Relaxed structures from a DFT study of the Si vacancy on Si-terminated MnP-type PdSi(001)

They can include metastable forms and reference structures, such as a clean host or a free molecule. Learned potentials proposed many of the starting structures, and made any amorphous part.

A slab (Pd48Si55), relaxed in r2SCAN with the first 48 atoms held:
103
Lattice="6.9001 -11.1664 0 6.9001 11.1664 0 0 0 24" pbc="T T F"
Si 4.313 -6.566 6.5
Si 7.763 -6.566 6.5
Si 0.863 -0.982 6.5
Si 4.313 -0.982 6.5
Si 7.763 -0.982 6.5
Si 11.213 -0.982 6.5
Si 4.313 4.601 6.5
Si 7.763 4.601 6.5
Pd 6.038 -8.358 7.228
Pd 2.587 -2.775 7.228
Pd 6.038 -2.775 7.228
Pd 9.488 -2.775 7.228
Pd 2.587 2.808 7.228
Pd 6.038 2.808 7.228
Pd 9.488 2.808 7.228
Pd 6.038 8.391 7.228
Pd 6.038 -5.567 7.951
Pd 9.488 -5.567 7.951
Pd 2.587 0.017 7.951
Pd 6.038 0.016 7.951
Pd 9.488 0.017 7.951
Pd 12.938 0.017 7.951
Pd 6.038 5.6 7.951
Pd 9.488 5.6 7.951
Si 7.763 -9.357 8.679
Si 4.313 -3.774 8.679
Si 7.763 -3.774 8.679
Si 11.213 -3.774 8.679
Si 4.313 1.809 8.679
Si 7.763 1.809 8.679
Si 11.213 1.809 8.679
Si 7.763 7.393 8.679
Si 6.038 -7.393 9.565
Si 2.587 -1.809 9.565
Si 6.038 -1.809 9.565
Si 9.488 -1.809 9.565
Si 2.587 3.774 9.565
Si 6.038 3.774 9.565
Si 9.488 3.774 9.565
Si 6.038 9.357 9.565
Pd 4.313 -5.6 10.294
Pd 7.763 -5.6 10.294
Pd 0.863 -0.016 10.294
Pd 4.313 -0.016 10.294
Pd 7.763 -0.017 10.294
Pd 11.213 -0.017 10.294
Pd 4.313 5.567 10.294
Pd 7.763 5.567 10.294
Pd 7.736 2.777 10.923
Pd 7.75 8.355 10.917
Pd 7.781 -8.39 10.966
Pd 4.356 -2.812 11.009
Pd 7.726 -2.799 10.974
Pd 11.207 -2.826 10.979
Pd 4.307 2.748 11.009
Pd 11.226 2.764 10.973
Si 9.483 -4.635 11.744
Si 9.461 0.918 11.731
Si 6.062 -4.59 11.838
Si 2.616 0.926 11.791
Si 6.028 0.986 11.786
Si 12.956 0.982 11.765
Si 6.053 6.548 11.752
Si 9.491 6.493 11.767
Si 11.176 -1.053 12.606
Si 4.296 -6.79 12.742
Si 7.768 -6.526 12.738
Si 0.873 -0.906 12.678
Si 4.426 4.456 12.692
Si 7.779 4.661 12.695
Si 7.706 -0.901 12.763
Si 4.496 -1.487 13.05
Pd 2.381 -2.806 13.206
Pd 9.372 -2.727 13.231
Pd 9.323 2.785 13.163
Pd 6.163 8.488 13.202
Pd 2.442 2.78 13.325
Pd 6.213 2.899 13.29
Pd 6.225 -8.406 13.36
Pd 6.442 -2.865 13.599
Pd 9.725 -5.567 14.021
Pd 5.829 -5.594 14.065
Pd 2.776 -0.128 14.14
Pd 9.621 0.033 14.122
Pd 12.697 0.068 14.144
Pd 5.898 0.204 14.061
Pd 9.647 5.558 14.121
Pd 6.021 5.715 14.067
Si 11.234 -3.757 14.575
Si 4.329 -3.686 14.67
Si 11.223 1.98 14.666
Si 0.867 1.271 14.829
Si 7.99 1.694 15.043
Si 3.954 1.77 15.063
Si 7.504 7.565 15.224
Si 8.249 -3.733 15.251
Si 7.747 -6.061 15.469
Si 2.639 -2.265 15.588
Si 9.934 -1.927 15.641
Si 9.654 3.477 15.576
Si 5.71 9.211 15.575
Si 5.993 2.638 15.725
Si 2.02 3.032 15.836

A slab (Pd48Si55), relaxed in r2SCAN with the first 48 atoms held:
103
Lattice="6.9001 -11.1664 0 6.9001 11.1664 0 0 0 24" pbc="T T F"
Si 4.313 -6.566 6.5
Si 7.763 -6.566 6.5
Si 0.863 -0.982 6.5
Si 4.313 -0.982 6.5
Si 7.763 -0.982 6.5
Si 11.213 -0.982 6.5
Si 4.313 4.601 6.5
Si 7.763 4.601 6.5
Pd 6.038 -8.358 7.228
Pd 2.587 -2.775 7.228
Pd 6.038 -2.775 7.228
Pd 9.488 -2.775 7.228
Pd 2.587 2.808 7.228
Pd 6.038 2.808 7.228
Pd 9.488 2.808 7.228
Pd 6.038 8.391 7.228
Pd 6.038 -5.567 7.951
Pd 9.488 -5.567 7.951
Pd 2.587 0.017 7.951
Pd 6.038 0.016 7.951
Pd 9.488 0.017 7.951
Pd 12.938 0.017 7.951
Pd 6.038 5.6 7.951
Pd 9.488 5.6 7.951
Si 7.763 -9.357 8.679
Si 4.313 -3.774 8.679
Si 7.763 -3.774 8.679
Si 11.213 -3.774 8.679
Si 4.313 1.809 8.679
Si 7.763 1.809 8.679
Si 11.213 1.809 8.679
Si 7.763 7.393 8.679
Si 6.038 -7.393 9.565
Si 2.587 -1.809 9.565
Si 6.038 -1.809 9.565
Si 9.488 -1.809 9.565
Si 2.587 3.774 9.565
Si 6.038 3.774 9.565
Si 9.488 3.774 9.565
Si 6.038 9.357 9.565
Pd 4.313 -5.6 10.294
Pd 7.763 -5.6 10.294
Pd 0.863 -0.016 10.294
Pd 4.313 -0.016 10.294
Pd 7.763 -0.017 10.294
Pd 11.213 -0.017 10.294
Pd 4.313 5.567 10.294
Pd 7.763 5.567 10.294
Pd 11.214 -2.82 10.905
Pd 7.754 -8.394 11.008
Pd 4.309 -2.796 10.973
Pd 7.75 -2.824 10.972
Pd 4.33 2.743 10.978
Pd 7.731 2.793 10.986
Pd 11.249 2.779 10.967
Pd 7.774 8.347 10.982
Si 9.486 -4.668 11.782
Si 6.037 -4.599 11.777
Si 2.568 0.94 11.778
Si 9.484 0.928 11.776
Si 6.063 0.975 11.787
Si 12.93 0.963 11.808
Si 6.053 6.549 11.762
Si 9.477 6.53 11.801
Si 7.841 -6.573 12.649
Si 4.319 4.558 12.558
Si 4.376 -6.549 12.705
Si 0.807 -1.06 12.672
Si 7.783 -1.062 12.657
Si 11.189 -0.988 12.659
Si 4.324 -0.943 12.692
Si 7.681 4.614 12.756
Pd 9.522 2.87 13.127
Pd 9.586 -2.767 13.18
Pd 5.918 8.45 13.194
Pd 2.634 -2.746 13.275
Pd 5.995 -2.702 13.267
Pd 2.639 2.793 13.28
Pd 5.962 -8.382 13.368
Pd 6.046 2.824 13.351
Pd 6.188 -5.498 14.145
Pd 5.786 5.647 14.105
Pd 9.702 -5.622 14.192
Pd 9.417 -0.111 14.168
Pd 2.474 0.01 14.152
Pd 12.934 -0.031 14.177
Pd 6.166 0.088 14.163
Pd 9.476 5.587 14.178
Si 7.734 -9.47 14.782
Si 4.364 -3.937 14.789
Si 11.064 1.703 14.796
Si 7.902 1.807 14.771
Si 4.283 1.483 14.931
Si 11.153 -3.657 14.973
Si 4.369 3.833 15.098
Si 7.856 -7.137 15.151
Si 8.348 7.505 15.345
Si 7.014 -3.537 15.457
Si 9.17 -2.322 15.5
Si 6.258 8.785 15.534
Si 9.516 3.408 15.565
Si 3.068 -1.928 15.658
Si 5.468 -1.785 15.668

A slab (Pd72Si83), relaxed in r2SCAN with the first 72 atoms held:
155
Lattice="10.3501 -11.1664 0 10.3501 11.1664 0 0 0 24" pbc="T T F"
Si 7.763 -6.566 6.5
Si 11.213 -6.566 6.5
Si 4.313 -0.982 6.5
Si 7.763 -0.982 6.5
Si 11.213 -0.982 6.5
Si 14.663 -0.982 6.5
Si 18.113 -0.982 6.5
Si 4.313 4.601 6.5
Si 7.763 4.601 6.5
Si 11.213 4.601 6.5
Si 14.663 4.601 6.5
Si 11.213 10.184 6.5
Pd 9.488 -8.358 7.228
Pd 12.938 -8.358 7.228
Pd 2.587 -2.775 7.228
Pd 6.038 -2.775 7.228
Pd 9.488 -2.775 7.228
Pd 12.938 -2.775 7.228
Pd 16.388 -2.775 7.228
Pd 6.038 2.808 7.228
Pd 9.488 2.808 7.228
Pd 12.938 2.808 7.228
Pd 16.388 2.808 7.228
Pd 9.488 8.391 7.228
Pd 6.038 -5.567 7.951
Pd 9.488 -5.567 7.951
Pd 12.938 -5.567 7.951
Pd 2.587 0.016 7.951
Pd 6.038 0.016 7.951
Pd 9.488 0.016 7.951
Pd 12.938 0.017 7.951
Pd 16.388 0.017 7.951
Pd 19.838 0.017 7.951
Pd 6.038 5.6 7.951
Pd 9.488 5.6 7.951
Pd 12.938 5.6 7.951
Si 11.213 -9.357 8.679
Si 4.313 -3.774 8.679
Si 7.763 -3.774 8.679
Si 11.213 -3.774 8.679
Si 14.663 -3.774 8.679
Si 4.313 1.809 8.679
Si 7.763 1.809 8.679
Si 11.213 1.809 8.679
Si 14.663 1.809 8.679
Si 18.113 1.809 8.679
Si 7.763 7.393 8.679
Si 11.213 7.393 8.679
Si 9.488 -7.393 9.565
Si 12.938 -7.393 9.565
Si 2.587 -1.809 9.565
Si 6.038 -1.809 9.565
Si 9.488 -1.809 9.565
Si 12.938 -1.809 9.565
Si 16.388 -1.809 9.565
Si 6.038 3.774 9.565
Si 9.488 3.774 9.565
Si 12.938 3.774 9.565
Si 16.388 3.774 9.565
Si 9.488 9.357 9.565
Pd 7.763 -5.6 10.294
Pd 11.213 -5.6 10.294
Pd 14.663 -5.6 10.294
Pd 0.863 -0.016 10.294
Pd 4.313 -0.017 10.294
Pd 7.763 -0.016 10.294
Pd 11.213 -0.017 10.294
Pd 14.663 -0.017 10.294
Pd 18.113 -0.017 10.294
Pd 7.763 5.567 10.294
Pd 11.213 5.567 10.294
Pd 14.663 5.567 10.294
Pd 11.23 -2.811 10.924
Pd 4.313 2.763 10.95
Pd 11.213 2.784 10.942
Pd 18.113 2.784 10.942
Pd 7.745 8.355 10.923
Pd 11.258 -8.381 10.999
Pd 4.312 -2.801 10.975
Pd 7.747 -2.823 10.964
Pd 14.663 -2.79 10.972
Pd 7.717 2.786 10.999
Pd 14.663 2.765 10.98
Pd 11.229 8.344 10.964
Si 12.925 -4.604 11.748
Si 16.401 -4.604 11.748
Si 9.486 -10.236 11.764
Si 9.502 -4.677 11.792
Si 6.043 -4.629 11.803
Si 9.489 0.93 11.765
Si 12.933 0.941 11.783
Si 16.392 0.941 11.783
Si 2.582 0.97 11.787
Si 6.043 0.97 11.787
Si 9.473 6.49 11.791
Si 12.932 6.537 11.803
Si 7.782 -1.044 12.646
Si 4.312 4.631 12.581
Si 11.193 10.122 12.646
Si 11.343 -6.62 12.738
Si 7.795 -6.524 12.715
Si 11.182 -0.974 12.685
Si 14.663 -1.019 12.738
Si 18.143 -0.974 12.685
Si 4.312 -0.94 12.71
Si 7.632 4.547 12.738
Si 14.663 4.492 12.707
Si 11.18 4.642 12.715
Pd 9.549 -2.746 13.149
Pd 9.426 8.42 13.149
Pd 9.419 -8.348 13.178
Pd 12.86 -2.707 13.21
Pd 16.465 -2.707 13.21
Pd 9.556 2.819 13.178
Pd 12.844 2.836 13.22
Pd 16.482 2.836 13.22
Pd 2.609 -2.719 13.252
Pd 6.016 -2.719 13.252
Pd 2.707 2.829 13.324
Pd 5.918 2.829 13.324
Pd 9.708 -5.634 14.147
Pd 13.112 -5.452 14.119
Pd 9.267 5.533 14.147
Pd 5.863 5.714 14.119
Pd 6.009 -5.63 14.207
Pd 9.381 -0.042 14.162
Pd 12.921 0.007 14.166
Pd 16.404 0.007 14.166
Pd 19.945 -0.041 14.162
Pd 2.463 0.065 14.16
Pd 6.162 0.065 14.16
Pd 12.966 5.537 14.207
Si 11.212 -9.33 14.715
Si 4.313 -3.869 14.746
Si 7.763 1.836 14.715
Si 14.663 1.825 14.819
Si 14.663 -3.538 14.924
Si 11.028 -3.721 14.994
Si 4.312 1.531 14.999
Si 11.04 1.831 15.03
Si 18.284 1.832 15.029
Si 7.947 7.446 14.994
Si 4.313 3.921 15.081
Si 6.998 -3.664 15.418
Si 9.055 -2.337 15.448
Si 11.977 7.502 15.419
Si 9.921 8.829 15.448
Si 9.739 -7.723 15.582
Si 12.793 -2.199 15.595
Si 16.532 -2.198 15.595
Si 12.881 3.33 15.598
Si 16.444 3.331 15.598
Si 9.236 3.444 15.582
Si 3.107 -1.845 15.664
Si 5.517 -1.846 15.664

A slab (Pd72Si83), relaxed in r2SCAN with the first 72 atoms held:
155
Lattice="10.3501 -11.1664 0 10.3501 11.1664 0 0 0 24" pbc="T T F"
Si 7.763 -6.566 6.5
Si 11.213 -6.566 6.5
Si 4.313 -0.982 6.5
Si 7.763 -0.982 6.5
Si 11.213 -0.982 6.5
Si 14.663 -0.982 6.5
Si 18.113 -0.982 6.5
Si 4.313 4.601 6.5
Si 7.763 4.601 6.5
Si 11.213 4.601 6.5
Si 14.663 4.601 6.5
Si 11.213 10.184 6.5
Pd 9.488 -8.358 7.228
Pd 12.938 -8.358 7.228
Pd 2.587 -2.775 7.228
Pd 6.038 -2.775 7.228
Pd 9.488 -2.775 7.228
Pd 12.938 -2.775 7.228
Pd 16.388 -2.775 7.228
Pd 6.038 2.808 7.228
Pd 9.488 2.808 7.228
Pd 12.938 2.808 7.228
Pd 16.388 2.808 7.228
Pd 9.488 8.391 7.228
Pd 6.038 -5.567 7.951
Pd 9.488 -5.567 7.951
Pd 12.938 -5.567 7.951
Pd 2.587 0.016 7.951
Pd 6.038 0.016 7.951
Pd 9.488 0.016 7.951
Pd 12.938 0.017 7.951
Pd 16.388 0.017 7.951
Pd 19.838 0.017 7.951
Pd 6.038 5.6 7.951
Pd 9.488 5.6 7.951
Pd 12.938 5.6 7.951
Si 11.213 -9.357 8.679
Si 4.313 -3.774 8.679
Si 7.763 -3.774 8.679
Si 11.213 -3.774 8.679
Si 14.663 -3.774 8.679
Si 4.313 1.809 8.679
Si 7.763 1.809 8.679
Si 11.213 1.809 8.679
Si 14.663 1.809 8.679
Si 18.113 1.809 8.679
Si 7.763 7.393 8.679
Si 11.213 7.393 8.679
Si 9.488 -7.393 9.565
Si 12.938 -7.393 9.565
Si 2.587 -1.809 9.565
Si 6.038 -1.809 9.565
Si 9.488 -1.809 9.565
Si 12.938 -1.809 9.565
Si 16.388 -1.809 9.565
Si 6.038 3.774 9.565
Si 9.488 3.774 9.565
Si 12.938 3.774 9.565
Si 16.388 3.774 9.565
Si 9.488 9.357 9.565
Pd 7.763 -5.6 10.294
Pd 11.213 -5.6 10.294
Pd 14.663 -5.6 10.294
Pd 0.863 -0.016 10.294
Pd 4.313 -0.017 10.294
Pd 7.763 -0.016 10.294
Pd 11.213 -0.017 10.294
Pd 14.663 -0.017 10.294
Pd 18.113 -0.017 10.294
Pd 7.763 5.567 10.294
Pd 11.213 5.567 10.294
Pd 14.663 5.567 10.294
Pd 7.755 8.349 10.926
Pd 7.787 -8.39 10.955
Pd 11.196 -8.402 10.996
Pd 4.356 -2.818 11.02
Pd 7.739 -2.827 10.964
Pd 11.176 -2.795 11.019
Pd 14.661 -2.844 10.953
Pd 4.283 2.78 10.996
Pd 7.829 2.763 10.996
Pd 11.218 2.775 10.977
Pd 14.624 2.776 10.967
Pd 11.246 8.369 10.992
Si 16.368 0.936 11.73
Si 6.043 1.041 11.682
Si 6.041 6.495 11.74
Si 9.482 6.582 11.72
Si 9.487 -10.234 11.79
Si 6.047 -4.681 11.815
Si 9.493 -4.567 11.83
Si 12.899 -4.585 11.809
Si 2.58 0.943 11.796
Si 9.53 0.914 11.842
Si 12.923 0.978 11.766
Si 12.959 6.586 11.781
Si 11.28 -6.56 12.597
Si 4.381 -1.013 12.65
Si 7.692 -0.976 12.618
Si 18.017 -0.991 12.621
Si 7.816 4.562 12.649
Si 11.124 4.64 12.638
Si 7.795 -6.587 12.685
Si 14.631 -1.173 12.678
Si 4.374 4.584 12.663
Si 14.588 4.583 12.684
Si 11.257 10.171 12.746
Si 11.183 -1.005 12.858
Pd 16.401 2.837 13.127
Pd 16.451 -2.808 13.198
Pd 6.083 2.905 13.223
Pd 9.428 8.5 13.165
Pd 12.865 -8.374 13.311
Pd 12.876 -2.763 13.332
Pd 9.363 -2.658 13.321
Pd 9.662 2.83 13.342
Pd 12.928 2.841 13.316
Pd 9.405 -8.465 13.351
Pd 2.65 -2.752 13.377
Pd 6.162 -2.835 13.378
Pd 9.565 -5.665 14.034
Pd 13.117 0.091 14.021
Pd 6.002 0.21 14.012
Pd 13.033 -5.639 14.069
Pd 16.28 -0.086 14.124
Pd 6.135 5.623 14.097
Pd 12.799 5.626 14.102
Pd 9.236 5.882 14.136
Pd 5.988 -5.651 14.179
Pd 2.749 0.035 14.155
Pd 19.719 -0.037 14.164
Pd 9.162 0.12 14.243
Si 11.164 -9.682 14.78
Si 7.875 -4.146 14.841
Si 17.946 1.701 14.798
Si 14.782 1.795 14.779
Si 11.164 7.421 14.753
Si 4.316 -3.996 14.89
Si 14.518 -3.701 14.883
Si 11.239 1.351 14.912
Si 4.247 1.881 14.938
Si 7.835 2.145 15.021
Si 7.768 7.64 14.982
Si 11.05 -7.312 15.167
Si 11.565 3.672 15.284
Si 8.021 -1.828 15.399
Si 5.667 -1.611 15.524
Si 16.174 -2.1 15.555
Si 16.398 3.381 15.577
Si 5.898 3.456 15.617
Si 9.288 4.01 15.613
Si 9.651 9.055 15.581
Si 13.303 -7.474 15.89
Si 3.379 -2.05 15.858
Si 14.832 -5.671 16.182

A slab (Pd72Si83), relaxed in r2SCAN with the first 72 atoms held:
155
Lattice="10.3501 -11.1664 0 10.3501 11.1664 0 0 0 24" pbc="T T F"
Si 7.763 -6.566 6.5
Si 11.213 -6.566 6.5
Si 4.313 -0.982 6.5
Si 7.763 -0.982 6.5
Si 11.213 -0.982 6.5
Si 14.663 -0.982 6.5
Si 18.113 -0.982 6.5
Si 4.313 4.601 6.5
Si 7.763 4.601 6.5
Si 11.213 4.601 6.5
Si 14.663 4.601 6.5
Si 11.213 10.184 6.5
Pd 9.488 -8.358 7.228
Pd 12.938 -8.358 7.228
Pd 2.587 -2.775 7.228
Pd 6.038 -2.775 7.228
Pd 9.488 -2.775 7.228
Pd 12.938 -2.775 7.228
Pd 16.388 -2.775 7.228
Pd 6.038 2.808 7.228
Pd 9.488 2.808 7.228
Pd 12.938 2.808 7.228
Pd 16.388 2.808 7.228
Pd 9.488 8.391 7.228
Pd 6.038 -5.567 7.951
Pd 9.488 -5.567 7.951
Pd 12.938 -5.567 7.951
Pd 2.587 0.016 7.951
Pd 6.038 0.016 7.951
Pd 9.488 0.016 7.951
Pd 12.938 0.017 7.951
Pd 16.388 0.017 7.951
Pd 19.838 0.017 7.951
Pd 6.038 5.6 7.951
Pd 9.488 5.6 7.951
Pd 12.938 5.6 7.951
Si 11.213 -9.357 8.679
Si 4.313 -3.774 8.679
Si 7.763 -3.774 8.679
Si 11.213 -3.774 8.679
Si 14.663 -3.774 8.679
Si 4.313 1.809 8.679
Si 7.763 1.809 8.679
Si 11.213 1.809 8.679
Si 14.663 1.809 8.679
Si 18.113 1.809 8.679
Si 7.763 7.393 8.679
Si 11.213 7.393 8.679
Si 9.488 -7.393 9.565
Si 12.938 -7.393 9.565
Si 2.587 -1.809 9.565
Si 6.038 -1.809 9.565
Si 9.488 -1.809 9.565
Si 12.938 -1.809 9.565
Si 16.388 -1.809 9.565
Si 6.038 3.774 9.565
Si 9.488 3.774 9.565
Si 12.938 3.774 9.565
Si 16.388 3.774 9.565
Si 9.488 9.357 9.565
Pd 7.763 -5.6 10.294
Pd 11.213 -5.6 10.294
Pd 14.663 -5.6 10.294
Pd 0.863 -0.016 10.294
Pd 4.313 -0.017 10.294
Pd 7.763 -0.016 10.294
Pd 11.213 -0.017 10.294
Pd 14.663 -0.017 10.294
Pd 18.113 -0.017 10.294
Pd 7.763 5.567 10.294
Pd 11.213 5.567 10.294
Pd 14.663 5.567 10.294
Pd 11.189 -2.821 10.95
Pd 14.669 -2.817 10.923
Pd 14.659 2.781 10.898
Pd 11.19 8.339 10.922
Pd 11.233 -8.382 10.968
Pd 4.334 -2.827 10.956
Pd 7.77 -2.8 10.981
Pd 18.107 -2.793 10.95
Pd 4.348 2.781 11.003
Pd 7.769 2.79 10.961
Pd 11.195 2.788 11.004
Pd 18.122 2.764 10.995
Si 9.486 6.56 11.742
Si 9.48 -10.208 11.797
Si 12.956 -4.664 11.767
Si 6.043 -4.647 11.81
Si 9.492 -4.625 11.792
Si 16.394 -4.615 11.751
Si 2.593 0.93 11.785
Si 12.944 0.933 11.758
Si 16.383 0.946 11.793
Si 6.021 0.995 11.783
Si 9.482 1 11.769
Si 12.914 6.471 11.782
Si 4.272 -1.056 12.627
Si 11.23 -1.021 12.623
Si 7.789 -6.69 12.71
Si 11.274 -6.52 12.707
Si 7.749 -0.951 12.722
Si 14.588 -1.01 12.665
Si 18.07 -0.979 12.729
Si 4.425 4.521 12.725
Si 14.663 4.678 12.706
Si 11.231 10.129 12.651
Si 11.127 4.407 12.826
Si 7.777 4.653 12.751
Pd 12.945 -2.748 13.149
Pd 12.929 -8.36 13.25
Pd 6.045 -2.734 13.246
Pd 16.349 -2.675 13.166
Pd 13.138 2.799 13.193
Pd 16.222 2.857 13.178
Pd 12.893 8.382 13.151
Pd 9.492 8.492 13.178
Pd 9.607 -8.327 13.278
Pd 9.496 -2.712 13.258
Pd 6.203 2.85 13.304
Pd 9.323 2.778 13.394
Pd 9.533 5.777 14.028
Pd 13.139 -5.592 14.108
Pd 5.872 0.041 14.116
Pd 12.809 -0.035 14.139
Pd 9.63 0.05 14.148
Pd 12.761 5.518 14.137
Pd 6.027 5.764 14.05
Pd 6.169 -5.653 14.205
Pd 9.484 -5.552 14.185
Pd 2.66 -0.155 14.2
Pd 16.169 -0.01 14.159
Pd 19.86 -0.04 14.193
Si 7.771 -3.833 14.724
Si 11.274 1.908 14.662
Si 11.292 -9.573 14.763
Si 7.761 1.426 14.808
Si 14.442 -3.695 14.988
Si 11.383 7.4 14.985
Si 7.696 7.484 15.008
Si 14.73 1.837 15.056
Si 5.108 -3.722 15.444
Si 3.614 1.724 15.365
Si 18.903 1.892 15.395
Si 10.436 -3.612 15.478
Si 3.022 -2.466 15.46
Si 12.472 -2.291 15.45
Si 16.216 -2.195 15.528
Si 16.78 3.107 15.467
Si 12.578 -7.517 15.633
Si 6.536 -1.853 15.645
Si 12.863 3.394 15.6
Si 9.564 8.851 15.558
Si 10.139 -7.527 15.676
Si 8.951 -1.797 15.664
Si 5.867 2.389 15.7

A slab (Pd72Si83), relaxed in r2SCAN with the first 72 atoms held:
155
Lattice="10.3501 -11.1664 0 10.3501 11.1664 0 0 0 24" pbc="T T F"
Si 7.763 -6.566 6.5
Si 11.213 -6.566 6.5
Si 4.313 -0.982 6.5
Si 7.763 -0.982 6.5
Si 11.213 -0.982 6.5
Si 14.663 -0.982 6.5
Si 18.113 -0.982 6.5
Si 4.313 4.601 6.5
Si 7.763 4.601 6.5
Si 11.213 4.601 6.5
Si 14.663 4.601 6.5
Si 11.213 10.184 6.5
Pd 9.488 -8.358 7.228
Pd 12.938 -8.358 7.228
Pd 2.587 -2.775 7.228
Pd 6.038 -2.775 7.228
Pd 9.488 -2.775 7.228
Pd 12.938 -2.775 7.228
Pd 16.388 -2.775 7.228
Pd 6.038 2.808 7.228
Pd 9.488 2.808 7.228
Pd 12.938 2.808 7.228
Pd 16.388 2.808 7.228
Pd 9.488 8.391 7.228
Pd 6.038 -5.567 7.951
Pd 9.488 -5.567 7.951
Pd 12.938 -5.567 7.951
Pd 2.587 0.016 7.951
Pd 6.038 0.016 7.951
Pd 9.488 0.016 7.951
Pd 12.938 0.017 7.951
Pd 16.388 0.017 7.951
Pd 19.838 0.017 7.951
Pd 6.038 5.6 7.951
Pd 9.488 5.6 7.951
Pd 12.938 5.6 7.951
Si 11.213 -9.357 8.679
Si 4.313 -3.774 8.679
Si 7.763 -3.774 8.679
Si 11.213 -3.774 8.679
Si 14.663 -3.774 8.679
Si 4.313 1.809 8.679
Si 7.763 1.809 8.679
Si 11.213 1.809 8.679
Si 14.663 1.809 8.679
Si 18.113 1.809 8.679
Si 7.763 7.393 8.679
Si 11.213 7.393 8.679
Si 9.488 -7.393 9.565
Si 12.938 -7.393 9.565
Si 2.587 -1.809 9.565
Si 6.038 -1.809 9.565
Si 9.488 -1.809 9.565
Si 12.938 -1.809 9.565
Si 16.388 -1.809 9.565
Si 6.038 3.774 9.565
Si 9.488 3.774 9.565
Si 12.938 3.774 9.565
Si 16.388 3.774 9.565
Si 9.488 9.357 9.565
Pd 7.763 -5.6 10.294
Pd 11.213 -5.6 10.294
Pd 14.663 -5.6 10.294
Pd 0.863 -0.016 10.294
Pd 4.313 -0.017 10.294
Pd 7.763 -0.016 10.294
Pd 11.213 -0.017 10.294
Pd 14.663 -0.017 10.294
Pd 18.113 -0.017 10.294
Pd 7.763 5.567 10.294
Pd 11.213 5.567 10.294
Pd 14.663 5.567 10.294
Pd 7.765 -2.827 10.934
Pd 18.079 -2.804 10.943
Pd 14.656 2.793 10.941
Pd 11.202 8.352 10.944
Pd 11.248 -8.38 10.99
Pd 4.309 -2.803 10.971
Pd 11.252 -2.818 10.951
Pd 14.68 -2.805 10.98
Pd 4.319 2.768 11.038
Pd 7.749 2.765 10.967
Pd 11.184 2.783 10.979
Pd 18.105 2.78 10.965
Si 12.938 0.964 11.729
Si 16.382 0.989 11.742
Si 9.506 -4.678 11.788
Si 6.031 -4.629 11.758
Si 12.936 -4.606 11.774
Si 16.383 -4.624 11.794
Si 6.051 0.933 11.794
Si 9.496 0.927 11.786
Si 19.836 0.929 11.769
Si 2.578 0.958 11.808
Si 9.482 6.539 11.752
Si 12.927 6.542 11.777
Si 7.87 -1.04 12.633
Si 7.759 4.6 12.639
Si 7.723 -6.615 12.681
Si 11.283 -0.991 12.653
Si 14.707 -0.969 12.67
Si 18.055 -0.949 12.666
Si 11.189 4.555 12.684
Si 14.61 4.675 12.718
Si 11.119 10.137 12.674
Si 11.254 -6.582 12.774
Si 4.313 -1.044 12.761
Si 4.335 4.489 12.766
Pd 9.537 -2.738 13.146
Pd 9.518 -8.338 13.187
Pd 6.096 -2.758 13.207
Pd 2.539 -2.731 13.214
Pd 12.982 2.86 13.17
Pd 16.299 2.897 13.199
Pd 9.41 8.45 13.159
Pd 12.961 -2.682 13.253
Pd 16.437 -2.71 13.26
Pd 9.438 2.756 13.297
Pd 2.553 2.746 13.409
Pd 6.126 2.755 13.352
Pd 9.549 5.593 14.044
Pd 9.333 -5.634 14.139
Pd 13.034 -5.467 14.055
Pd 12.988 0.129 14.123
Pd 16.367 0.173 14.127
Pd 6.025 -5.53 14.16
Pd 2.437 -0.09 14.193
Pd 6.232 -0.136 14.188
Pd 9.628 -0.057 14.205
Pd 19.744 -0.027 14.162
Pd 6.063 5.622 14.16
Pd 12.755 5.654 14.186
Si 4.458 1.427 14.582
Si 11.218 1.803 14.745
Si 14.717 -3.795 14.753
Si 7.99 -3.716 14.938
Si 7.85 1.582 14.928
Si 18.056 1.916 14.882
Si 11.038 -9.436 14.976
Si 4.349 -3.735 14.983
Si 14.5 1.985 15.026
Si 10.978 7.424 14.951
Si 7.852 3.949 15.112
Si 9.972 -2.346 15.448
Si 12.021 -3.65 15.499
Si 17.294 -3.586 15.527
Si 9.053 8.813 15.49
Si 9.451 -7.725 15.578
Si 2.469 -2.338 15.592
Si 6.169 -2.289 15.596
Si 13.457 -1.787 15.64
Si 12.629 3.535 15.555
Si 16.296 3.514 15.555
Si 15.85 -1.739 15.657
Si 2.775 2.003 15.97
